DFT results

r²SCAN+D3(BJ) predicts that a sheet of GaAgP2S6 (No. 5) (1 layer) has a cleavage energy of 0.30 J/m².
r²SCAN+D3(BJ)-ATM+SOC predicts that a sheet of W2S3Te (No. 10) (1 layer) has a cleavage energy of 0.33 J/m².
HSE06+D3 predicts that a sheet of Pd2Se3 (Cmcm) (1 layer) has a cleavage energy of 0.28 J/m².
HSE06+D3 gives a sheet of GaInTe2 (No. 164) (3 layers) a cleavage energy of 0.18 J/m².
HSE06+D3 gives a sheet of CuAsF5 (C2/c) (2 layers) (remark: not the ground state) a cleavage energy of 0.34 J/m².
r²SCAN+D3(BJ) gives a sheet of TiSTe (No. 166) (1 layer) a cleavage energy of 0.39 J/m².
r²SCAN+D3(BJ)-ATM predicts that a sheet of Mo2NbSe6 (No. 8) (1 layer) has a cleavage energy of 0.37 J/m².
rVV10 predicts that a sheet of BiSb3S3Te3 (No. 6) (1 layer) has a cleavage energy of 0.38 J/m².
r²SCAN+D3(BJ) gives a sheet of ZrHfS2Te2 (No. 10) (1 layer) a cleavage energy of 0.34 J/m².
rVV10 predicts that a sheet of WNb2S4Se2 (No. 8) (2 layers) has a cleavage energy of 0.50 J/m².
r²SCAN+D3(BJ) gives a sheet of Te2As2Se (No. 166) (3 layers) a cleavage energy of 0.36 J/m².
r²SCAN+D3(BJ) predicts that a sheet of AsSeCl (No. 11) (2 layers) has a cleavage energy of 0.26 J/m².
r²SCAN+D3(BJ) predicts that a sheet of SbVS4 (No. 12) (1 layer) has a cleavage energy of 0.34 J/m².
rVV10 predicts that a sheet of Mo3W2S6Se4 (No. 8) (2 layers) has a cleavage energy of 0.48 J/m².
DFT (LDA) predicts that a sheet of Te2As2S (No. 166) (1 layer) has a cleavage energy of 0.24 J/m².
DFT (LDA) predicts that a sheet of AlSCl (P3m1) (3 layers) has a cleavage energy of 0.28 J/m².